Simulation summary

We ran DFT-PBEsol on Ca1 O7 Sr1 V2 [C2, No. 5] and found that its lowest q = 0 optical phonon frequency ν$_{opt}$ (minus sign if imaginary) is 79.88 1/cm, its mean electronic dielectric constant ε$_{∞}$ is 3.636 and its polarization-averaged long-wavelength refractive index is 1.907.
When InBiSe2 [C2/m] is calculated with DFT-PBEsol, the average volume per atom is 30.2 Å^3/atom.
We ran DFT-PBEsol on Cs2NaTiCl6 [Fm-3m] (at 6 GPa) and found that its net magnetization is 0.10 μB/atom.
We ran DFT-PBEsol on Mn1 Ru2 [P$\bar{3}$m1, No. 164] (remark: not the ground state) and found that its average Fermi velocity is 3.117 10⁵ m/s, its spin polarization near the Fermi level is 2.35 %, its maximum site-projected spin moment is 2.489 μ_B, its magnetocrystalline anisotropy constant K (K > 0 for an easy axis) is 0.754 MJ/m³ and its orbital part of the moment on the most strongly magnetic element is 0.042 μ_B.
We ran DFT (LDA) on Cu6 In1 Sn1 [P$\bar{6}$m2, No. 187] and found that its electronic density of states near the Fermi level (within about 0.2 eV) is 0.305 states/eV per atom.
We ran PET-OMat-S (machine-learned potential) on Mo$_{3}$AlC$_{2}$ MAX phase and found that its ΔE$_{f}$ is -0.11 eV per atom.
When Au2 Co6 In3 Pd1 [P3m1, No. 156] is calculated with MACE-MPA-0 (machine-learned potential) (remark: doubtful: it relaxed to a cell whose proportions differ from the given one's by over 8%), the c$_{11}$ is 128.9 GPa, the c$_{12}$ is 162.0 GPa, the c$_{13}$ is 89.63 GPa, the c$_{33}$ is 86.96 GPa and the c$_{44}$ is 19.40 GPa.
When TiCo4Al3 [I4/mmm] (at 9 GPa) is calculated with DFT-r2SCAN, the average volume per atom is 11.2 Å^3/atom.